DFT results

When LaYRh2In4 (C2/m) (under 4.5 GPa) is calculated with LDA, the N(E) within ~0.4 eV of EF is 0.501 states/eV per atom.

When Ti2Si2MoC5 (P3m1) (P3m1 atomic arrangement with 12% mixed pairs) is calculated with LDA, the N(E) within ~0.4 eV of EF is 0.337 states/eV per atom.

When BaSrPd2Rh4In8 (P2/m) is calculated with HISS+SOC, the N(E) within ~0.4 eV of EF is 0.394 states/eV per atom.

When C6H14AgN4O12 (P-1) is calculated with LDA (remark: doubtful: the average over energy may be far from the value at the Fermi level itself, and can even change the other way), the N(E) within ~0.4 eV of EF is 0.106 states/eV per atom.

We ran r²SCAN on Sr3Fe2SnSe9 (P-3m1) and found that its N(E) within ~0.4 eV of EF is 0.583 states/eV per atom, its spin polarisation near the Fermi level is -2.02 % and its largest local magnetic moment (spin contribution) is 2.856 Bohr magnetons.

When Zr5TaRu8Ga2 (P2/m) (ε_biax = +1.6% in the (100) plane) is calculated with HSE06, the N(E) within ~0.4 eV of EF is 0.233 states/eV per atom, the energy relative to the unstrained structure is 9.087 meV atom⁻¹ and the ⟨σ∥⟩ (tension positive) is 5.541 GPa.

When Fe2Pd6Au (Fmmm) (FM state) is calculated with LDA, the N(E) within ~0.4 eV of EF is 0.869 states/eV per atom, the spin polarisation near the Fermi level is -43.41 % and the largest local magnetic moment (spin contribution) is 2.985 Bohr magnetons.

When V2Pd2GeSi (Pmc2_1) (constrained to the Ta2Pd2GeSi lattice) is calculated with HSEsol, the N(E) within ~0.4 eV of EF is 0.410 states/eV per atom, the spin polarisation near the Fermi level is -8.05 % and the largest local magnetic moment (spin contribution) is 1.985 Bohr magnetons.

We ran r²SCAN on TaNb5P6 (Amm2) (ε_biax = -1% in the (100) plane) and found that its N(E) within ~0.4 eV of EF is 0.262 states/eV per atom, its energy relative to the unstrained structure is 3.139 meV atom⁻¹ and its ⟨σ∥⟩ (tension positive) is -3.019 GPa.

When Pt6AgAuZn4 (I4/mmm) is calculated with HSE06, the N(E) within ~0.4 eV of EF is 0.235 states/eV per atom.

We ran rVV10 on CrPd8 (I4/mmm) (antiferromagnetic order between adjacent (001) planes) and found that its N(E) within ~0.4 eV of EF is 1.316 states/eV per atom and its largest local magnetic moment (spin contribution) is 2.491 Bohr magnetons.

We ran BEEF-vdW on Au2SnBi (P-6m2) (P-6m2 atomic arrangement with 100% mixed pairs) and found that its N(E) within ~0.4 eV of EF is 0.437 states/eV per atom and its energy relative to the ordered P3m1 structure is -0.246 meV atom⁻¹.

When Zn2In2GaGe (P-1) (P-1 atomic arrangement with 67% mixed pairs) is calculated with PBEsol, the N(E) within ~0.4 eV of EF is 0.366 states/eV per atom, the Hill shear modulus is 17.10 GPa, the Young's modulus (Voigt–Reuss–Hill average) is 46.83 GPa, the frequency of the highest optical mode at Γ in the computed cell is 188.9 cm-1, the energy relative to the ordered P1 structure is 3.967 meV atom⁻¹ and the ν (Hill average) is 0.369.

When Cu4SiGeTe6 (Cm) (ε_biax = -1.6% in the (100) plane) is calculated with HSE06, the N(E) within ~0.4 eV of EF is 0.093 states/eV per atom, the energy relative to the unstrained structure is 4.842 meV atom⁻¹ and the ⟨σ∥⟩ (tension positive) is -1.851 GPa.

We ran r²SCAN+rVV10 on Co5Si6 (Immm) and found that its N(E) within ~0.4 eV of EF is 0.207 states/eV per atom, its spin polarisation near the Fermi level is 20.12 % and its largest local magnetic moment (spin contribution) is 0.989 Bohr magnetons.

We ran r²SCAN+rVV10 on ZrSn3S7Te (P3m1) and found that its N(E) within ~0.4 eV of EF is 0.170 states/eV per atom.